DFT results

Pb2SiGeO8 (Pm) | AM05 | E_mix (ref. PbSiO₄ and PbGeO₄, both Pmn21): 3.568 meV per atom